Simulation summary

| formula | system | method | remark | result |
|---|---|---|---|---|
| gas-phase dissociative ionization e⁻ + MeOH → CH2OH + H⁺ + 2 e⁻ | parent molecule: methanol | ωB97M-V//ωB97X-D3(BJ) | - | thermodynamic threshold energy at 0 K 17.50 eV |
| AlN (aluminum nitride) | germanium replacing aluminum (GeAl), overall spin moment 1 μB when the defect charge is 0, 0 μB when it is -1 | HSE06 + one-dimensional multiphonon theory | one charge is never the lowest (negative U); one vibration describes it poorly; near or past the s-wave limit, so it only shows fast capture; depends on where the coupling is taken; such values missed their lab check badly, and real capture can be far faster | electron-capture cross section of the 0 charge state at 300 K, direct multiphonon process 3.5e-14 cm²; electron-capture cross section of the 0 charge state at 150 K, direct multiphonon process 3.1e-14 cm²; electron-capture cross section of the 0 charge state at 450 K, direct multiphonon process 3.8e-14 cm²; electron capture coefficient C_n at 300 K by direct multiphonon capture, initial charge state 0 7.4e-07 cm³/s; thermal activation energy of σ_n near 300 K, electron capture at q = 0 0.01 eV |
| *SiI3OH → *SiI3 + *OH on the Si-terminated (112) facet of tetragonal-phase WSi2 | - | r2SCAN+rVV10//rev-vdW-DF2 | not checked against measurements | reaction energy with each species adsorbed separately -1.45 eV |
| cyclo[C(CH2CH3)(SiH3)CHCHCHCH] adsorbed on Ni/Si-terminated NiSi(010) (axes b < a < c) | - | rev-vdW-DF2 | this method missed its lab check on binding energies | harmonic free energy of adsorption at 10 Pa and 200 °C -1.15 eV; harmonic free energy of adsorption at 10 Pa and 300 °C -0.82 eV; harmonic free energy of adsorption at 10 Pa and 400 °C -0.49 eV |
| 2H-MoS2 | copper replacing molybdenum (CuMo) | r2SCAN+rVV10 with HSE06 band edges | such peaks were too low in GaN; this method missed its lab check on levels | emission maximum assuming radiative electron capture by a center of charge 0 0.91 eV |
| IrF6 adsorbed on Ir(111) with a precoverage of 5.8 NH nm⁻² | lateral cell area: 1.03 nm² | RPBE//rev-vdW-DF2 | the same calculation in rev-vdW-DF2 missed its lab check on clean surfaces; the layer rearranges into a higher form than its reference, and a lower one may exist | chemisorption or physisorption energy (negative if bound) -1.88 eV; change in adsorption energy relative to the clean surface (positive = weaker binding) -0.66 eV |
| clean Mo(110) | imidazole adsorbed, slab cell with a surface area of 1.12 nm² | transition-state theory on r2SCAN+rVV10 | - | Arrhenius activation energy for molecular desorption (250 °C) 2.55 eV; log10 of the frequency factor for molecular desorption in s⁻¹ at 250 °C 18.6; decadic logarithm of the molecular desorption rate constant in s⁻¹ at 150 °C -11.8; decadic logarithm of the molecular desorption rate constant in s⁻¹ at 250 °C -6.0; decadic logarithm of the molecular desorption rate constant in s⁻¹ at 350 °C -2.1; decadic logarithm of the molecular desorption rate constant in s⁻¹ at 450 °C 0.7 |
| W(110) with a terrace Cl coverage of 3.5 nm⁻² | etch step *WO + *Cl → WOCl(g) (the W is an adatom, and takes Cl from the terrace), A = 1.13 nm² per surface cell | r2SCAN+rVV10 | not checked against measurements; the open-shell product is less sure | effective barrier including desorption, defined as the largest rise from any state to a later state 6.66 eV |
| hydrogenation of the surface acac ligand to Hacac* by CH3OH*, leaving CH3O*, on Co(0001) | Hacac: acetylacetone (enol), acac: acetylacetonate | rev-vdW-DF2 | this method missed its lab check | E_act vs. separately adsorbed reactants 0.35 eV |
| second intermediate in the aqueous cleavage of the Si-Si bond of SiF2-Si on an edge of a ten-atom cage cut from silicon and capped with H, as on a (100) face (a cluster model of silicon) by F⁻ | 3 further explicit waters, etchant at 1 mol/L, associative path; at this point: with the bond broken and a new group on the center | B3LYP-D4/C-PCM | - | Si–Si distance to the leaving group 4.306 Å; silicon–oxygen distance in the new bond 1.869 Å; angle θ between the newly formed bond and the bond to the leaving group (LG) 43 ° |
| short-circuited metal-ferroelectric-metal stack of orthorhombic Pca2_1 HfO2(001) with SrO-terminated SrVO3(001) on both sides | 8 cation planes thick, cubic perovskite SrVO3 strained to fit the film, abrupt single-domain model, polarization counted from cubic fluorite | r2SCAN+rVV10 | not checked against measurements | minimum in-plane principal strain applied to the electrode to match the film (positive for tension) -7.2 %; higher principal misfit strain in the electrode fitted to the film (+ tensile, − compressive) -3.3 % |
| gaseous ClF3⁺ | doublet, cation of: chlorine trifluoride | ωB97X-D3(BJ) | - | energy of zero-point vibrations 0.211 eV |